Calculated properties

With r2SCAN, we obtain for Si substituting for Co at the Σ11 (113)[1-10] symmetric tilt grain boundary in fluorite CoSi2 (1.07 solute atoms per nm²) (remark: not checked against measurements; the solute's site lies off the boundary plane) a segregation energy relative to the equivalent site in bulk CoSi2 (negative if bound), most stable site of 0.11 eV.